Relaxed structures from a DFT study of a Ga vacancy near the interface of pseudomorphic Al0.5Ga0.5N on GaN(0001)

They can include metastable forms and reference structures, such as a clean host or a free molecule. Learned potentials proposed many of the starting structures, and made any amorphous part.

A periodic cell (Al40Ga119N160, charge +1, net moment 2 μB), relaxed in r2SCAN:
319
Lattice="12.7344 0 0 0 11.0283 0 0 0 25.6158" pbc="T T T"
N 3.179 1.603 0.604
N 1.394 4.709 0.61
N 4.982 4.719 0.649
N 6.377 1.834 0.723
N 9.549 1.836 0.678
N 12.728 1.836 0.722
N 7.963 4.594 0.678
N 11.139 4.596 0.722
N 3.184 7.367 0.723
N 6.37 7.362 0.678
N 9.552 7.351 0.724
N 12.729 7.354 0.678
N 1.585 10.105 0.722
N 4.777 10.108 0.678
N 7.964 10.11 0.723
N 11.136 10.106 0.678
Ga 11.127 0.909 1.338
Ga 9.547 3.666 1.34
Ga 7.956 6.431 1.338
Ga 11.144 6.436 1.35
Ga 6.372 9.195 1.341
Ga 9.555 9.189 1.349
Ga 12.717 9.19 1.34
Ga 1.553 0.909 1.371
Ga 4.813 0.907 1.362
Ga 7.975 0.915 1.351
Ga 6.409 3.647 1.374
Ga 12.707 3.65 1.373
Ga 1.595 6.476 1.363
Ga 4.773 6.491 1.372
Ga 3.187 9.209 1.351
N 1.584 0.917 3.31
N 4.782 0.915 3.304
N 7.96 0.922 3.304
N 11.14 0.919 3.296
N 6.377 3.673 3.311
N 9.549 3.673 3.296
N 12.728 3.674 3.311
N 1.589 6.445 3.305
N 4.777 6.449 3.31
N 7.956 6.432 3.296
N 11.144 6.434 3.303
N 3.185 9.195 3.305
N 6.368 9.193 3.296
N 9.552 9.192 3.303
N 12.728 9.192 3.296
N 3.182 3.68 3.552
Ga 9.551 1.838 3.945
Ga 4.821 4.625 3.947
Ga 7.97 4.6 3.947
Ga 11.131 4.599 3.944
Ga 6.379 7.362 3.947
Ga 9.549 7.354 3.938
Ga 12.723 7.362 3.947
Ga 1.585 10.1 3.944
Ga 4.78 10.102 3.948
Ga 7.962 10.111 3.94
Ga 11.139 10.112 3.943
Ga 3.184 1.789 3.95
Ga 6.373 1.835 3.954
Ga 12.726 1.835 3.953
Ga 1.547 4.625 3.953
Ga 3.182 7.36 3.954
N 3.183 1.832 5.903
N 6.367 1.839 5.9
N 9.55 1.84 5.896
N 12.732 1.839 5.9
N 1.583 4.602 5.906
N 4.782 4.601 5.902
N 7.96 4.597 5.896
N 11.14 4.596 5.894
N 3.182 7.355 5.9
N 6.368 7.355 5.896
N 9.549 7.353 5.891
N 12.732 7.355 5.896
N 1.589 10.109 5.895
N 4.776 10.11 5.897
N 7.958 10.111 5.893
N 11.141 10.111 5.895
Ga 1.584 0.916 6.541
Ga 4.78 0.916 6.542
Ga 7.961 0.918 6.538
Ga 11.138 0.918 6.538
Ga 3.182 3.679 6.532
Ga 6.373 3.675 6.541
Ga 9.55 3.676 6.537
Ga 12.725 3.675 6.542
Ga 1.588 6.443 6.542
Ga 4.776 6.442 6.541
Ga 7.96 6.435 6.536
Ga 11.139 6.435 6.536
Ga 3.182 9.194 6.54
Ga 6.369 9.193 6.537
Ga 9.549 9.19 6.534
Ga 12.73 9.193 6.537
N 1.589 0.92 8.491
N 4.774 0.92 8.489
N 7.957 0.92 8.489
N 11.14 0.92 8.487
N 3.182 3.678 8.482
N 6.366 3.677 8.491
N 9.549 3.677 8.487
N 12.731 3.677 8.491
N 1.59 6.435 8.489
N 4.773 6.435 8.491
N 7.957 6.434 8.486
N 11.14 6.434 8.488
N 3.181 9.192 8.49
N 6.366 9.191 8.487
N 9.549 9.191 8.487
N 12.732 9.192 8.487
Ga 3.183 1.84 9.125
Ga 6.365 1.838 9.129
Ga 9.55 1.84 9.126
Ga 12.73 1.838 9.129
Ga 1.591 4.597 9.125
Ga 4.772 4.595 9.127
Ga 7.959 4.598 9.126
Ga 11.138 4.596 9.128
Ga 3.181 7.354 9.129
Ga 6.368 7.354 9.126
Ga 9.548 7.353 9.127
Ga 12.732 7.354 9.126
Ga 1.588 10.109 9.129
Ga 4.775 10.11 9.127
Ga 7.957 10.109 9.127
Ga 11.141 10.11 9.125
N 3.184 1.84 11.075
N 6.363 1.837 11.082
N 9.551 1.84 11.076
N 12.73 1.837 11.082
N 1.592 4.597 11.075
N 4.771 4.594 11.081
N 7.959 4.597 11.076
N 11.138 4.595 11.082
N 0 7.354 11.076
N 3.179 7.352 11.082
N 6.367 7.354 11.076
N 9.546 7.351 11.081
N 1.587 10.109 11.082
N 4.776 10.111 11.077
N 7.954 10.108 11.081
N 11.143 10.111 11.075
Ga 1.591 0.921 11.711
Ga 4.771 0.919 11.721
Ga 7.958 0.92 11.711
Ga 11.138 0.918 11.721
Ga -0.001 3.678 11.711
Ga 3.179 3.676 11.722
Ga 6.366 3.678 11.711
Ga 9.547 3.676 11.722
Ga 1.587 6.433 11.721
Ga 4.775 6.435 11.711
Ga 7.955 6.433 11.721
Ga 11.141 6.435 11.711
Ga 3.183 9.192 11.711
Ga 6.363 9.19 11.722
Ga 9.55 9.191 11.71
Ga 12.73 9.19 11.722
N 1.621 0.938 13.662
N 4.742 0.902 13.685
N 7.988 0.938 13.661
N 11.11 0.902 13.685
N 0.03 3.695 13.662
N 3.15 3.659 13.685
N 6.396 3.695 13.661
N 9.518 3.659 13.685
N 1.559 6.415 13.685
N 7.926 6.416 13.685
N 4.805 6.452 13.662
N 11.172 6.452 13.661
N 3.213 9.209 13.662
N 6.334 9.173 13.685
N 9.58 9.209 13.661
N 12.701 9.173 13.685
Ga -0.001 1.84 14.278
Al 3.182 1.839 14.267
Ga 6.367 1.839 14.278
Al 9.549 1.839 14.265
Al 1.59 4.596 14.267
Ga 4.775 4.596 14.278
Al 7.957 4.596 14.266
Ga 11.142 4.596 14.278
Ga 3.183 7.353 14.278
Al 6.365 7.353 14.266
Ga 9.55 7.354 14.278
Al 12.732 7.353 14.266
Ga 1.591 10.111 14.278
Al 4.774 10.11 14.266
Ga 7.958 10.11 14.278
Al 11.14 10.11 14.266
N 3.149 1.82 16.162
N 9.516 1.819 16.16
N 0.027 1.856 16.237
N 6.395 1.856 16.237
N 1.557 4.576 16.162
N 4.803 4.613 16.237
N 7.924 4.577 16.161
N 11.17 4.613 16.236
N 6.332 7.333 16.161
N 12.699 7.333 16.161
N 3.211 7.369 16.237
N 9.578 7.37 16.236
N 1.619 10.127 16.236
N 4.741 10.091 16.161
N 7.987 10.127 16.236
N 11.107 10.09 16.16
Al 1.594 0.922 16.798
Ga 4.766 0.915 16.802
Al 7.962 0.921 16.797
Ga 11.132 0.914 16.801
Al 0.002 3.679 16.799
Ga 3.174 3.672 16.803
Al 6.37 3.679 16.798
Ga 9.541 3.671 16.802
Ga 1.581 6.429 16.802
Al 4.778 6.436 16.798
Ga 7.949 6.429 16.802
Al 11.144 6.436 16.798
Al 3.186 9.194 16.797
Ga 6.358 9.186 16.802
Al 9.553 9.193 16.799
Ga 12.724 9.186 16.802
N 1.625 0.939 18.694
N 7.993 0.939 18.693
N 0.033 3.697 18.695
N 6.4 3.697 18.694
N 4.809 6.454 18.695
N 11.174 6.454 18.693
N 3.216 9.211 18.691
N 9.583 9.21 18.694
N 4.741 0.9 18.764
N 11.107 0.9 18.762
N 3.15 3.658 18.767
N 9.516 3.657 18.763
N 1.557 6.415 18.765
N 7.926 6.415 18.763
N 6.334 9.172 18.763
N 12.699 9.172 18.762
Ga 0.003 1.841 19.323
Al 3.177 1.835 19.326
Ga 6.375 1.842 19.324
Al 9.544 1.835 19.328
Al 1.585 4.593 19.327
Ga 4.782 4.6 19.326
Al 7.954 4.594 19.327
Ga 11.146 4.601 19.326
Ga 3.189 7.359 19.324
Al 6.363 7.351 19.327
Ga 9.556 7.357 19.329
Al 12.726 7.351 19.326
Ga 1.596 10.112 19.325
Al 4.77 10.105 19.325
Ga 7.965 10.113 19.328
Al 11.135 10.107 19.328
N 3.146 1.818 21.227
N 9.513 1.818 21.223
N 1.555 4.575 21.227
N 7.923 4.576 21.222
N 6.332 7.333 21.222
N 12.694 7.333 21.221
N 4.739 10.086 21.22
N 11.104 10.088 21.224
N 0.026 1.855 21.287
N 6.4 1.855 21.288
N 4.805 4.614 21.297
N 11.17 4.614 21.291
N 3.213 7.374 21.289
N 9.58 7.37 21.295
N 1.62 10.125 21.29
N 7.989 10.127 21.294
Al 1.587 0.918 21.845
Ga 4.773 0.91 21.843
Ga 3.174 3.672 21.841
Al 6.375 3.676 21.849
Al 12.73 3.675 21.846
Ga 1.58 6.437 21.844
Al 4.778 6.442 21.85
Al 7.963 0.92 21.858
Ga 11.13 0.913 21.856
Ga 9.54 3.671 21.855
Ga 7.949 6.428 21.857
Al 11.143 6.436 21.858
Al 3.185 9.195 21.856
Ga 6.358 9.185 21.856
Al 9.553 9.192 21.859
Ga 12.722 9.185 21.855
N 1.617 0.938 23.741
N 0.029 3.692 23.744
N 6.405 3.692 23.747
N 4.806 6.462 23.747
N 4.747 0.898 23.805
N 7.994 0.939 23.758
N 11.106 0.898 23.821
N 3.149 3.657 23.836
N 9.514 3.656 23.82
N 1.558 6.421 23.807
N 7.921 6.412 23.822
N 11.178 6.452 23.758
N 3.217 9.216 23.758
N 6.331 9.171 23.82
N 9.585 9.209 23.758
N 12.697 9.17 23.82
Al 3.179 1.828 24.335
Al 1.583 4.597 24.338
Ga 4.78 4.6 24.34
Ga 0 1.839 24.376
Ga 6.373 1.839 24.377
Al 9.547 1.836 24.39
Al 7.955 4.593 24.388
Ga 11.144 4.597 24.378
Ga 3.186 7.36 24.376
Al 6.363 7.352 24.388
Ga 9.554 7.354 24.383
Al 12.729 7.351 24.387
Ga 1.591 10.113 24.378
Al 4.773 10.11 24.387
Ga 7.964 10.111 24.382
Al 11.136 10.106 24.39

A periodic cell (Al40Ga119N160, charge -1, net moment 2 μB), relaxed in r2SCAN:
319
Lattice="12.7344 0 0 0 11.0283 0 0 0 25.6158" pbc="T T T"
N 3.181 1.624 0.613
N 1.454 4.673 0.616
N 6.373 1.833 0.732
N 9.542 1.837 0.686
N 12.723 1.841 0.729
N 7.954 4.59 0.689
N 11.121 4.59 0.736
N 4.962 4.704 0.659
N 3.176 7.368 0.729
N 6.362 7.36 0.689
N 9.547 7.351 0.734
N 12.723 7.375 0.69
N 1.581 10.116 0.734
N 4.776 10.109 0.689
N 7.96 10.109 0.733
N 11.131 10.116 0.688
Ga 11.134 0.923 1.345
Ga 0.045 3.696 1.35
Ga 9.546 3.672 1.349
Ga 1.591 6.391 1.337
Ga 7.947 6.427 1.344
Ga 11.156 6.43 1.348
Ga 6.362 9.19 1.349
Ga 12.72 9.189 1.347
Ga 1.568 0.938 1.379
Ga 4.79 0.921 1.375
Ga 7.968 0.919 1.36
Ga 6.38 3.653 1.387
Ga 4.752 6.463 1.379
Ga 3.178 9.201 1.357
Ga 9.556 9.19 1.356
N 1.59 0.918 3.321
N 4.783 0.91 3.317
N 7.962 0.919 3.315
N 11.14 0.919 3.306
N 0 3.676 3.311
N 6.381 3.673 3.324
N 9.55 3.674 3.309
N 1.59 6.437 3.303
N 4.779 6.441 3.32
N 7.957 6.431 3.305
N 11.144 6.434 3.308
N 3.185 9.192 3.313
N 6.368 9.188 3.307
N 9.552 9.191 3.311
N 12.73 9.191 3.308
N 3.204 3.666 3.434
Ga 0.004 1.847 3.938
Ga 9.553 1.84 3.943
Ga 3.189 1.871 3.924
Ga 1.634 4.574 3.892
Ga 4.752 4.578 3.922
Ga 7.963 4.595 3.946
Ga 11.153 4.592 3.931
Ga 0.008 7.347 3.933
Ga 3.176 7.346 3.938
Ga 6.367 7.349 3.944
Ga 9.553 7.349 3.933
Ga 1.591 10.112 3.939
Ga 4.774 10.107 3.946
Ga 7.959 10.108 3.939
Ga 11.145 10.112 3.941
Ga 6.365 1.838 3.95
N -0.001 1.836 5.902
N 3.186 1.815 5.917
N 6.37 1.836 5.908
N 9.552 1.837 5.902
N 1.581 4.602 5.901
N 4.798 4.606 5.916
N 7.966 4.595 5.904
N 11.141 4.594 5.896
N 3.185 7.352 5.901
N 6.373 7.355 5.903
N 9.551 7.352 5.896
N 12.733 7.354 5.898
N 1.59 10.104 5.901
N 4.779 10.104 5.904
N 7.961 10.11 5.9
N 11.142 10.11 5.901
Ga 1.595 0.917 6.529
Ga 4.773 0.916 6.532
Ga 7.96 0.919 6.531
Ga 11.146 0.92 6.528
Ga 0.007 3.68 6.521
Ga 3.186 3.676 6.482
Ga 6.368 3.679 6.533
Ga 9.556 3.677 6.528
Ga 1.591 6.426 6.521
Ga 4.778 6.431 6.529
Ga 7.961 6.433 6.528
Ga 11.145 6.431 6.523
Ga 0 9.188 6.526
Ga 3.183 9.187 6.528
Ga 6.369 9.189 6.53
Ga 9.552 9.189 6.527
N 1.588 0.916 8.495
N 4.779 0.916 8.495
N 7.961 0.917 8.493
N 11.142 0.918 8.489
N 3.185 3.676 8.472
N 6.372 3.674 8.497
N 9.552 3.675 8.489
N 12.732 3.674 8.49
N 1.592 6.436 8.488
N 4.776 6.437 8.495
N 7.96 6.433 8.489
N 11.142 6.432 8.488
N -0.001 9.19 8.488
N 3.183 9.191 8.492
N 6.369 9.19 8.49
N 9.55 9.189 8.49
Ga 3.184 1.843 9.105
Ga 6.367 1.836 9.121
Ga 9.553 1.839 9.117
Ga 12.733 1.838 9.117
Ga 1.597 4.593 9.103
Ga 4.77 4.592 9.108
Ga 7.961 4.595 9.118
Ga 11.144 4.594 9.117
Ga 0.002 7.351 9.114
Ga 3.181 7.351 9.117
Ga 6.368 7.352 9.118
Ga 9.551 7.35 9.118
Ga 1.59 10.108 9.118
Ga 4.776 10.109 9.118
Ga 7.959 10.108 9.12
Ga 11.144 10.109 9.115
N 3.185 1.839 11.07
N 6.365 1.836 11.083
N 9.552 1.839 11.076
N 12.73 1.836 11.081
N 1.594 4.596 11.069
N 4.772 4.593 11.076
N 7.962 4.597 11.077
N 11.139 4.594 11.08
N 0.001 7.353 11.074
N 3.18 7.351 11.081
N 6.37 7.353 11.077
N 9.548 7.351 11.08
N 1.588 10.107 11.081
N 4.777 10.109 11.077
N 7.956 10.107 11.082
N 11.144 10.11 11.075
Ga 1.593 0.92 11.7
Ga 4.771 0.918 11.712
Ga 7.96 0.92 11.705
Ga 11.14 0.918 11.714
Ga 0.002 3.678 11.7
Ga 3.181 3.675 11.709
Ga 6.367 3.678 11.701
Ga 9.549 3.675 11.714
Ga 1.589 6.43 11.71
Ga 4.776 6.432 11.701
Ga 7.957 6.432 11.715
Ga 11.143 6.434 11.703
Ga 3.184 9.19 11.704
Ga 6.364 9.189 11.715
Ga 9.552 9.191 11.704
Ga 12.731 9.188 11.713
N 1.622 0.938 13.657
N 4.743 0.901 13.681
N 7.99 0.937 13.66
N 11.11 0.901 13.682
N 0.03 3.695 13.657
N 3.151 3.658 13.68
N 6.397 3.695 13.658
N 9.518 3.658 13.683
N 1.559 6.415 13.68
N 7.927 6.415 13.683
N 4.806 6.452 13.657
N 11.172 6.452 13.658
N 3.214 9.209 13.659
N 6.335 9.172 13.683
N 9.581 9.209 13.659
N 12.701 9.172 13.682
Ga 0 1.839 14.272
Al 3.182 1.839 14.259
Ga 6.367 1.839 14.273
Al 9.55 1.838 14.262
Al 1.591 4.595 14.259
Ga 4.775 4.596 14.272
Al 7.958 4.595 14.262
Ga 11.143 4.596 14.273
Al -0.001 7.352 14.261
Ga 3.183 7.353 14.272
Al 6.366 7.352 14.262
Ga 9.551 7.353 14.274
Ga 1.591 10.111 14.272
Al 4.774 10.11 14.261
Ga 7.959 10.11 14.275
Al 11.141 10.109 14.262
N 3.148 1.819 16.155
N 9.515 1.819 16.157
N 0.027 1.856 16.23
N 6.395 1.856 16.232
N 1.556 4.577 16.154
N 4.803 4.613 16.231
N 7.924 4.577 16.157
N 11.169 4.613 16.231
N 6.333 7.334 16.157
N 12.699 7.334 16.155
N 3.211 7.37 16.23
N 9.578 7.37 16.233
N 1.619 10.127 16.23
N 4.741 10.091 16.156
N 7.987 10.127 16.233
N 11.107 10.09 16.157
Al 1.594 0.922 16.796
Ga 4.765 0.915 16.802
Al 7.962 0.922 16.798
Ga 11.132 0.914 16.802
Al 0.002 3.68 16.796
Ga 3.173 3.672 16.8
Al 6.37 3.68 16.797
Ga 9.54 3.672 16.803
Ga 1.581 6.43 16.8
Al 4.778 6.437 16.797
Ga 7.949 6.429 16.804
Al 11.144 6.437 16.797
Al 3.186 9.194 16.795
Ga 6.357 9.186 16.803
Al 9.553 9.193 16.8
Ga 12.724 9.186 16.802
N 1.624 0.94 18.687
N 7.992 0.939 18.69
N 0.031 3.698 18.686
N 6.4 3.698 18.689
N 4.809 6.455 18.688
N 11.174 6.455 18.689
N 3.216 9.213 18.686
N 9.583 9.211 18.692
N 4.741 0.901 18.759
N 11.106 0.9 18.759
N 3.148 3.659 18.757
N 9.515 3.658 18.759
N 1.556 6.417 18.756
N 7.925 6.416 18.761
N 6.333 9.173 18.76
N 12.698 9.173 18.758
Ga 0.003 1.843 19.329
Al 3.175 1.836 19.329
Ga 6.373 1.843 19.331
Al 9.543 1.836 19.334
Al 1.583 4.594 19.328
Ga 4.78 4.601 19.331
Al 7.952 4.594 19.334
Ga 11.146 4.601 19.334
Ga 3.188 7.36 19.331
Al 6.361 7.351 19.333
Ga 9.556 7.357 19.338
Al 12.725 7.351 19.332
Ga 1.596 10.114 19.332
Al 4.768 10.107 19.331
Ga 7.964 10.114 19.337
Al 11.135 10.107 19.335
N 3.144 1.818 21.217
N 9.511 1.819 21.223
N 1.55 4.577 21.213
N 7.921 4.576 21.222
N 6.33 7.334 21.222
N 12.692 7.334 21.218
N 4.737 10.088 21.22
N 11.103 10.089 21.224
N 0.025 1.855 21.282
N 6.397 1.857 21.287
N 4.804 4.616 21.288
N 11.168 4.616 21.288
N 3.213 7.376 21.284
N 9.578 7.371 21.297
N 1.619 10.127 21.288
N 7.987 10.128 21.296
Al 1.588 0.922 21.858
Ga 4.765 0.914 21.859
Al 7.961 0.923 21.87
Ga 11.13 0.915 21.87
Al -0.001 3.679 21.861
Ga 3.166 3.675 21.858
Al 6.369 3.679 21.863
Ga 9.539 3.673 21.872
Ga 1.58 6.432 21.863
Al 4.774 6.441 21.863
Ga 7.946 6.428 21.872
Al 11.146 6.436 21.873
Al 3.184 9.196 21.87
Ga 6.353 9.186 21.871
Al 9.553 9.193 21.872
Ga 12.722 9.184 21.872
N 1.616 0.943 23.744
N 0.025 3.689 23.739
N 4.803 6.46 23.749
N 4.742 0.903 23.809
N 7.99 0.94 23.762
N 11.102 0.899 23.823
N 3.141 3.661 23.81
N 6.398 3.694 23.751
N 9.51 3.657 23.825
N 1.558 6.427 23.801
N 7.917 6.413 23.828
N 11.178 6.453 23.764
N 3.215 9.22 23.761
N 6.327 9.172 23.826
N 9.582 9.21 23.764
N 12.696 9.173 23.824
Ga 0.002 1.849 24.397
Al 3.171 1.849 24.368
Ga 6.365 1.844 24.395
Al 9.544 1.838 24.405
Al 1.576 4.6 24.425
Ga 4.755 4.593 24.372
Al 7.946 4.59 24.408
Ga 11.155 4.593 24.409
Al 0.001 7.347 24.414
Al 6.353 7.348 24.408
Ga 3.179 7.357 24.396
Ga 9.555 7.351 24.401
Ga 1.591 10.122 24.4
Al 4.766 10.116 24.407
Ga 7.96 10.112 24.398
Al 11.136 10.109 24.407

A periodic cell (Al40Ga119N160, charge +2, net moment 1 μB), relaxed in r2SCAN:
319
Lattice="12.7344 0 0 0 11.0283 0 0 0 25.6158" pbc="T T T"
N 3.185 1.609 0.608
N 1.392 4.713 0.608
N 6.379 1.832 0.724
N 9.55 1.836 0.679
N 12.729 1.837 0.723
N 7.963 4.593 0.679
N 11.138 4.597 0.723
N 4.975 4.712 0.651
N 3.183 7.368 0.724
N 6.369 7.357 0.679
N 9.552 7.351 0.725
N 12.728 7.359 0.678
N 1.588 10.109 0.724
N 4.78 10.105 0.679
N 7.965 10.108 0.723
N 11.137 10.108 0.678
Ga 7.977 0.913 1.345
Ga 11.129 0.91 1.333
Ga 9.547 3.666 1.334
Ga 7.956 6.429 1.331
Ga 11.145 6.437 1.343
Ga 3.188 9.209 1.346
Ga 6.373 9.191 1.334
Ga 9.556 9.189 1.343
Ga 12.719 9.193 1.334
Ga 1.555 0.913 1.368
Ga 4.816 0.903 1.357
Ga 6.409 3.646 1.367
Ga 12.708 3.652 1.367
Ga 1.593 6.479 1.356
Ga 4.77 6.487 1.367
N 1.585 0.917 3.31
N 4.782 0.913 3.303
N 7.961 0.92 3.304
N 11.14 0.92 3.296
N 6.377 3.672 3.31
N 9.549 3.673 3.295
N 12.728 3.674 3.31
N 1.588 6.445 3.303
N 4.776 6.447 3.309
N 7.956 6.431 3.294
N 11.143 6.434 3.302
N 3.185 9.194 3.304
N 6.368 9.191 3.296
N 9.552 9.191 3.302
N 12.728 9.192 3.295
N 3.182 3.677 3.549
Ga 3.185 1.786 3.946
Ga 6.373 1.834 3.948
Ga 9.551 1.838 3.938
Ga 12.726 1.836 3.947
Ga 1.545 4.625 3.945
Ga 4.821 4.623 3.94
Ga 7.969 4.598 3.94
Ga 11.13 4.598 3.937
Ga 3.181 7.359 3.947
Ga 6.377 7.36 3.94
Ga 9.548 7.353 3.931
Ga 12.723 7.362 3.94
Ga 1.585 10.1 3.938
Ga 4.78 10.1 3.942
Ga 7.961 10.11 3.934
Ga 11.138 10.112 3.937
N 3.184 1.83 5.901
N 6.369 1.837 5.897
N 9.551 1.839 5.893
N 12.733 1.838 5.897
N 1.585 4.601 5.901
N 4.782 4.599 5.897
N 7.961 4.595 5.893
N 11.141 4.596 5.891
N 3.183 7.354 5.897
N 6.369 7.353 5.893
N 9.55 7.352 5.888
N 12.733 7.355 5.893
N 1.59 10.109 5.892
N 4.777 10.108 5.895
N 7.959 10.109 5.89
N 11.142 10.111 5.892
Ga 1.587 0.915 6.538
Ga 4.783 0.915 6.538
Ga 7.964 0.917 6.534
Ga 11.142 0.918 6.534
Ga 3.185 3.677 6.528
Ga 6.375 3.674 6.537
Ga 9.553 3.676 6.533
Ga 12.728 3.675 6.538
Ga 1.591 6.441 6.538
Ga 4.778 6.44 6.537
Ga 7.963 6.434 6.532
Ga 11.142 6.434 6.532
Ga -0.001 9.192 6.534
Ga 3.184 9.193 6.536
Ga 6.372 9.191 6.534
Ga 9.552 9.189 6.53
N 1.589 0.92 8.487
N 4.774 0.919 8.485
N 7.957 0.919 8.486
N 11.14 0.92 8.483
N 3.181 3.677 8.479
N 6.365 3.677 8.487
N 9.549 3.677 8.483
N 12.731 3.677 8.487
N 1.589 6.435 8.485
N 4.772 6.434 8.487
N 7.957 6.434 8.482
N 11.139 6.434 8.484
N 3.181 9.192 8.487
N 6.365 9.191 8.483
N 9.548 9.191 8.483
N 12.732 9.192 8.483
Ga 3.181 1.84 9.126
Ga 6.363 1.838 9.13
Ga 9.548 1.84 9.127
Ga 12.728 1.838 9.13
Ga 1.589 4.597 9.126
Ga 4.769 4.595 9.128
Ga 7.957 4.597 9.127
Ga 11.136 4.596 9.129
Ga 3.178 7.353 9.13
Ga 6.365 7.354 9.127
Ga 9.545 7.353 9.127
Ga 12.729 7.354 9.127
Ga 1.586 10.109 9.13
Ga 4.773 10.11 9.128
Ga 7.954 10.109 9.128
Ga 11.139 10.111 9.126
N 3.184 1.841 11.072
N 6.362 1.838 11.078
N 9.551 1.84 11.073
N 12.73 1.838 11.079
N 1.592 4.597 11.072
N 4.77 4.594 11.077
N 7.959 4.597 11.072
N 11.138 4.595 11.078
N 0 7.354 11.072
N 3.179 7.352 11.079
N 6.367 7.354 11.072
N 9.546 7.352 11.077
N 1.587 10.109 11.079
N 4.775 10.111 11.073
N 7.954 10.109 11.078
N 11.142 10.112 11.072
Ga 1.593 0.921 11.716
Ga 4.773 0.919 11.726
Ga 7.96 0.92 11.716
Ga 11.14 0.918 11.726
Ga 0.001 3.678 11.716
Ga 3.181 3.676 11.726
Ga 6.368 3.678 11.716
Ga 9.548 3.676 11.726
Ga 1.589 6.433 11.726
Ga 4.777 6.434 11.716
Ga 7.957 6.433 11.726
Ga 11.143 6.435 11.716
Ga 3.185 9.192 11.716
Ga 6.365 9.19 11.726
Ga 9.552 9.192 11.715
Ga 12.732 9.19 11.726
N 1.621 0.939 13.66
N 4.742 0.903 13.683
N 7.988 0.939 13.66
N 11.11 0.902 13.683
N 0.029 3.696 13.66
N 3.15 3.659 13.684
N 6.396 3.696 13.66
N 9.517 3.659 13.683
N 1.558 6.416 13.683
N 7.926 6.416 13.683
N 4.805 6.452 13.66
N 11.172 6.453 13.66
N 3.213 9.21 13.66
N 6.334 9.173 13.683
N 9.58 9.21 13.659
N 12.701 9.174 13.683
Al 3.182 1.84 14.271
Ga 6.366 1.84 14.284
Al 9.549 1.839 14.27
Ga 12.733 1.84 14.284
Al 1.59 4.596 14.271
Ga 4.774 4.597 14.284
Al 7.957 4.596 14.271
Ga 11.141 4.597 14.284
Ga 3.182 7.354 14.284
Al 6.365 7.353 14.271
Ga 9.549 7.354 14.284
Al 12.732 7.354 14.271
Ga 1.59 10.111 14.284
Al 4.774 10.111 14.271
Ga 7.958 10.111 14.283
Al 11.14 10.111 14.271
N 3.149 1.82 16.163
N 9.516 1.82 16.161
N 0.027 1.857 16.237
N 6.395 1.856 16.237
N 1.557 4.577 16.163
N 4.803 4.613 16.238
N 7.924 4.577 16.162
N 11.17 4.614 16.236
N 6.332 7.334 16.162
N 12.699 7.334 16.162
N 3.211 7.37 16.237
N 9.578 7.371 16.236
N 1.619 10.128 16.236
N 4.741 10.091 16.161
N 7.987 10.127 16.236
N 11.107 10.091 16.161
Al 1.594 0.923 16.803
Ga 4.766 0.915 16.807
Al 7.962 0.922 16.802
Ga 11.132 0.915 16.807
Al 0.002 3.68 16.803
Ga 3.174 3.673 16.808
Al 6.37 3.68 16.803
Ga 9.541 3.672 16.807
Ga 1.581 6.43 16.807
Al 4.778 6.437 16.803
Ga 7.949 6.43 16.807
Al 11.144 6.437 16.803
Al 3.186 9.194 16.801
Ga 6.358 9.187 16.807
Al 9.553 9.194 16.803
Ga 12.724 9.187 16.807
N 1.625 0.94 18.697
N 7.993 0.939 18.695
N 0.032 3.698 18.697
N 6.4 3.698 18.697
N 4.809 6.454 18.697
N 11.174 6.455 18.695
N 3.217 9.212 18.694
N 9.583 9.211 18.696
N 4.742 0.901 18.767
N 11.108 0.901 18.764
N 3.15 3.659 18.769
N 9.516 3.658 18.765
N 1.557 6.416 18.767
N 7.926 6.416 18.765
N 6.334 9.172 18.765
N 12.7 9.173 18.764
Ga 0.003 1.842 19.327
Al 3.177 1.835 19.329
Ga 6.375 1.842 19.327
Al 9.544 1.836 19.331
Al 1.584 4.594 19.33
Ga 4.782 4.601 19.329
Al 7.954 4.594 19.33
Ga 11.146 4.601 19.329
Ga 3.189 7.359 19.327
Al 6.363 7.351 19.33
Ga 9.556 7.358 19.333
Al 12.726 7.352 19.329
Ga 1.597 10.113 19.329
Al 4.77 10.106 19.329
Ga 7.965 10.114 19.332
Al 11.135 10.107 19.331
N 3.147 1.818 21.229
N 9.514 1.818 21.226
N 1.555 4.576 21.229
N 7.923 4.576 21.225
N 6.332 7.333 21.225
N 12.694 7.334 21.224
N 4.739 10.087 21.223
N 11.105 10.089 21.226
N 0.027 1.855 21.29
N 6.4 1.855 21.291
N 4.805 4.614 21.3
N 11.17 4.615 21.294
N 3.213 7.375 21.291
N 9.58 7.37 21.297
N 1.621 10.126 21.293
N 7.989 10.127 21.297
Al 1.588 0.919 21.847
Ga 4.773 0.91 21.844
Ga 3.174 3.673 21.84
Al 12.73 3.676 21.848
Ga 1.581 6.438 21.844
Al 7.964 0.92 21.858
Ga 11.131 0.913 21.856
Al 6.375 3.676 21.851
Ga 9.54 3.671 21.856
Al 4.778 6.443 21.851
Ga 7.949 6.429 21.858
Al 11.144 6.436 21.859
Al 3.186 9.196 21.858
Ga 6.359 9.185 21.856
Al 9.553 9.192 21.86
Ga 12.722 9.187 21.856
N 1.619 0.939 23.746
N 0.029 3.693 23.746
N 4.748 0.898 23.808
N 7.995 0.939 23.76
N 11.107 0.899 23.823
N 3.148 3.658 23.837
N 6.404 3.692 23.75
N 9.515 3.656 23.823
N 1.558 6.423 23.808
N 7.921 6.412 23.825
N 4.806 6.461 23.75
N 11.178 6.453 23.76
N 3.218 9.216 23.76
N 6.332 9.17 23.823
N 9.585 9.209 23.76
N 12.699 9.172 23.822
Al 3.182 1.832 24.335
Al 1.583 4.6 24.335
Ga 4.778 4.598 24.338
Ga 0.001 1.841 24.374
Ga 6.374 1.839 24.374
Al 9.548 1.836 24.387
Al 7.955 4.593 24.386
Ga 11.144 4.597 24.375
Ga 3.186 7.36 24.374
Al 6.363 7.351 24.386
Ga 9.553 7.354 24.38
Al 12.73 7.353 24.385
Ga 1.592 10.114 24.375
Al 4.774 10.109 24.385
Ga 7.964 10.11 24.378
Al 11.137 10.107 24.388
